{"formula": "GaAs", "case": "Be–As complex (Be_Ga–As_Ga), charge +1, atom: Be with 4 As at 2.27 to 2.34 Å, part of the defect", "xc": "PBEsol ΔSCF on r2SCAN geometries", "remark": "such values missed their lab check, which had only other elements; one k-point can split like atoms by about 0.3 eV; less sure, as charge may have moved towards the hole", "Be 1s binding energy minus that of beryllium substituting for gallium in charge state -1 [eV]": 0.50}
{"formula": "zinc-blende InP", "sg": "F-43m", "case": "Be on In's site next to a vacancy of P, charge 0, atom: Be with 3 P at 2.14 Å, part of the defect", "xc": "PBEsol ΔSCF on r2SCAN geometries", "remark": "such values missed their lab check, which had only other elements; one k-point can split like atoms by about 0.3 eV", "Be 1s binding energy minus that of beryllium substituting for indium in charge state -1 [eV]": 0.53}
{"formula": "C", "sg": "Fd-3m", "case": "Be on C's site next to O on C's site, charge -2, atom: Be with 1 O at 1.59 Å and 3 C at 1.64 to 1.65 Å, part of the defect", "xc": "r2SCAN ΔSCF", "remark": "such values missed their lab check, which had only other elements; one k-point can split like atoms by about 0.3 eV", "Be 1s binding energy minus that of beryllium substituting for carbon in charge state -2 [eV]": 1.71}
{"formula": "monoclinic Ga2O3", "case": "Be–Al complex (Be_Ga–Al_Ga), charge -1, on the Ga site with 6 O at 1.94 to 2.07 Å and the Ga site with 4 O at 1.84 to 1.87 Å, atom: Be with 4 O at 1.64 to 1.84 Å, part of the defect", "xc": "r2SCAN ΔSCF", "remark": "such values missed their lab check, which had only other elements", "Be 1s binding energy minus that of beryllium substituting for gallium in charge state -1 [eV]": 0.03}
{"formula": "4H-SiC", "case": "O–Be complex (O_i–Be_Si), 4H polytype, charge 0, on the Si site with 4 C at 1.89 to 1.90 Å, atom: Be with 1 O at 1.50 Å and 2 C at 1.71 Å, part of the defect", "xc": "PBEsol ΔSCF on r2SCAN geometries", "remark": "such values missed their lab check, which had only other elements", "Be 1s binding energy minus that of beryllium substituting for silicon in charge state -2 [eV]": 1.57}
{"formula": "wurtzite BeO", "sg": "P63mc", "case": "F on O's site next to F on O's site, charge 0, atom: Be with 1 F at 1.53 Å, 2 O at 1.63 to 1.68 Å and 1 Be at 2.16 Å, 1.4 Å from the defect", "xc": "PBEsol ΔSCF on r2SCAN geometries", "remark": "such values missed their lab check, which had only other elements", "EB(Be 1s) − EB(Be 1s, perfect crystal) [eV]": -0.78}
{"formula": "AlN", "case": "H–Be complex (H_i–Be_Al), charge 0, atom: Be with 3 N at 1.72 Å and 3 Al at 2.59 Å, part of the defect", "xc": "r2SCAN ΔSCF", "remark": "such values missed their lab check, which had only other elements", "Be 1s binding energy minus that of beryllium substituting for aluminum in charge state -1 [eV]": 0.85}